DFT results

| crystal | symmetry | system | method | remark | highest optical phonon frequency at Γ [cm^-1] |
|---|---|---|---|---|---|
| VPt3 | Pm-3m | +2% uniaxial strain along [111], other dimensions held | PET-OMat-S (machine-learned potential) | without LO-TO splitting | 170 |
| Zn5SSe4 | R3m | - | PBEsol | without LO-TO splitting | 315 |
| CaGeCl$_{4}$ | C2/m | - | LDA | without LO-TO splitting | 273 |
| YScIn$_{2}$N$_{4}$ | P4mm | +2% biaxial strain parallel to (001), zero out-of-plane strain | HISS | without LO-TO splitting | 659 |
| SiGe$_{4}$C | P3m1 | uniaxially strained by +2.25% along [1$\bar{1}$00] | r2SCAN | without LO-TO splitting | 644 |
| Cu$_{2}$Co | P$\bar{3}$m1 | - | HSE06 | doubtful; without LO-TO splitting | 246 |
| Al$_{3}$BN$_{2}$P$_{2}$ | P$\bar{4}$m2 | under 8 GPa | PBEsol | without LO-TO splitting | 749 |
| Ag$_{5}$Cu$_{3}$ | P4/mmm | uniaxially strained by -0.75% along [110] | PBEsol | without LO-TO splitting | 232 |